compound; space group; system; method; remark; basal-plane ρ_e-ph at room temperature [micro-ohm cm]; phonon resistivity ρ_ph parallel to c at room temperature [micro-ohm cm]; electron-phonon coupling constant λ; electronic MFP λ_e (T = 300 K) [nm]; expt.
Ti3Nb2Pd; P4/mmm; -; GGA-PBEsol; doubtful; 57.87; 197.2; 1.548; 1.133; -
ScNb2Si2; P4/mbm; -; r²SCAN; -; 58.15; 7.773; 0.171; 10.94; -
Y3PSe2; P-3m1; on the lattice of Y3PS2; GGA-PBEsol; -; 16.34; 15.10; 0.374; 8.207; -
ZrTaC2; P4mm; on the lattice of TiTaC2; r²SCAN; -; 16.25; 12.03; 0.533; 7.783; -
YLaAl2Si2; P-3m1; on the lattice of CaLaAl2Si2; r²SCAN; -; 24.91; 41.62; 0.231; 11.35; -
Ti4V2CN5; P3m1; -; r²SCAN; -; 97.20; 98.89; 0.511; 2.657; -
ScPt2Zn2Ga2; R-3m; -; r²SCAN; -; 12.44; 53.12; 0.457; 7.957; -
Sc2As; P-62m; -; GGA-PBEsol; doubtful; 186.7; 88.27; 0.587; 1.405; -
Pd; R-3m; -; r²SCAN; -; 14.77; 23.98; 0.515; 4.812; Pd (Fm-3m): resistivity = 10.7 μΩ cm (291 K, conductivity), resistivity = 10.8 μΩ cm (293 K)
PtRhCuAl; P42/mmc; -; r²SCAN; -; 10.48; 8.864; 0.131; 21.38; -
Cu; R-3m; -; r²SCAN; -; 1.966; 1.891; 0.137; 37.18; Cu (Fm-3m): resistivity = 1.72 μΩ cm (OFHC copper), resistivity = 1.68 μΩ cm (bulk), electron–phonon coupling constant = 0.13 (average over Fermi surface)
Hf2Zr2N3; I4/mmm; on the lattice of Hf2Nb2N3; GGA-PBEsol; -; 29.23; 24.51; 0.556; 5.468; -